Calculated properties

When Ge on Se's site in rhombohedral Bi2Se3 in R-3m (on the 6c site with 3 Bi neighbours at a mean 2.85 Å) is calculated with r2SCAN+rVV10 (remark: this charge state isn't settled), the d$_{min}$(Ge–Se), q = +4 is 2.45 Å, the Δr(Ge) from the lattice site, q = +4 is 2.04 Å, the d$_{min}$(Ge–Se), q = +3 is 2.55 Å, the Δr(Ge) from the lattice site, q = +3 is 1.47 Å, the d$_{min}$(Ge–Se), q = 0 is 2.56 Å and the Δr(Ge) from the lattice site, q = 0 is 0.51 Å.